First-principles data

According to HSE06, interstitial Au in HfZrO4 [P21] (an ordered alloy) (remark: the guest may have taken a host atom's site; this charge state isn't settled) has a r_min(Au–Zr), charge state q = -2 of 2.46 Å.